First-principles data

Compound & Symmetry & System & Method & Remark & Result \\
\hline
SiH$_3$N(CH$_3$)$_2$ on Ni/Si-terminated NiSi(111) in the presence of preadsorbed CO (8.6 × 10¹⁴ cm⁻²) & - & 1.16 nm² surface supercell & optB88-vdW//rev-vdW-DF2 & the same calculation in rev-vdW-DF2 missed its lab check on clean surfaces; the surface itself rearranges & adsorption energy (negative if bound) -0.64 eV \\
Co substitution for Al at the coincidence-lattice interface between IrAl(110) and O-terminated α-quartz SiO$_2$(0001) & - & 1 solute per 1.27 nm², 10:6 surface unit cell match, twist angle 0°, SiO$_2$ strain 1.4% and -0.6% & RPBE & the same calculation in r2SCAN missed its lab check; an idealized interface, with no sites tried inside the SiO2; the partner has distorted; the conductor would break within itself first; the fracture surfaces are metastable; the bare oxygen-rich face may have a lower form & Rice-Wang change in the work of separation per solute atom (negative if embrittling) (solute on the IrAl fracture surface) -0.54 eV \\
amorphous oxide with a metal composition of In:Ga:Zn = 2:1:1 & - & Ga atom (with a share of the trapped electrons; neighbours O at 1.93, 1.93, 2.00 and 2.27 Å; nearest metal Ga at 2.56 Å; 1.59 Å from the defect) at an O vacancy (charge 0; the missing O was bonded to 1 In, 2 Ga and 1 Zn; nearest metals Ga at 1.6 Å, Ga at 1.6 Å, In at 2.2 Å, Zn at 2.4 Å and In at 3.7 Å) & r²SCAN ΔSCF & not checked against measurements; a learned potential made the glass & core-level Ga 2p binding-energy shift (relative to its element's mean in the defect-free film) 0.10 eV \\
α-cristobalite SiO$_2$(101) at a surface fluorine coverage of 4.9 nm⁻² & - & N atom (in C2H6N; bonded to 2 C, and to Si of the surface) of reacted Zr(NMe2)4 (split into C6H18FN3Zr (with F from the slab, on O and Si) and C2H6N (on Si)), surface concentration Γ = 0.61 nm⁻² & r²SCAN on r²SCAN+rVV10 geometries & other products may be lower & Bader charge of N (ground state) -1.58 e; Bader charge of N (with the core hole, counting its charge) -1.35 e; adsorbate's gain of Bader electrons with the core hole (which overstates the charge transfer) 0.17 \\
interstitial O near the interface of amorphous SiO2 on amorphous InGaZnO4 (model 2) & - & 5.1 Å into the amorphous SiO2 from interface 1, bonded to 2 Si at charge 0 & hybrid DFT (HSE06) & one site in one model; shallow levels aren't counted; the defect moves or rebonds away from this site & stable charge across the gap of amorphous InGaZnO4 0.00 e \\
H at the coherently matched interface of an h-BN bilayer with Cu(111) & - & 1 solute per 0.66 nm², 1:1 surface unit cell match, twist angle 0°, BN strain 0.7% and 0.7% & r²SCAN+rVV10 & the same calculation in r2SCAN missed its lab check; an idealized interface, with no sites tried inside the BN; may not be fully relaxed & Rice-Wang change in the work of separation per solute atom (negative if embrittling) (solute on the Cu fracture surface) -0.13 eV; change in the work of separation per area (solute on the Cu fracture surface) -0.03 J/m² \\
gaseous TaO(OH)(OtBu)2 & - & name: bis(tert-butoxo)(hydroxo)oxotantalum & B2GP-PLYP-D3(BJ)//ωB97X-D3(BJ) & not checked against measurements; the ion is at best metastable & adiabatic electron affinity (the anion is in loosely held pieces) 0.01 eV; anion vertical detachment energy (the anion is in loosely held pieces) 3.54 eV \\
wurtzite ZnO & P6$_3$mc & Sn$_\text{Zn}$–Cu$_\text{Zn}$ complex, most stable geometry for each charge state & HSEsol & not checked against measurements & relaxation volume (charge +2, Fermi level at the valence band top) 11.5 Å³; relaxation volume (charge +2, Fermi level at the conduction band bottom) 16.1 Å³; slope of the formation energy with tensile biaxial strain in the (001) plane (charge +2, Fermi level at the valence band top) -147 meV/%; slope of the formation energy with tensile strain under uniaxial stress along [100] (charge +2, Fermi level at the valence band top, minimum over orientations) -48 meV/%; slope of the formation energy with tensile strain under uniaxial stress along [100] (charge +2, Fermi level at the valence band top, maximum over orientations) -28 meV/% \\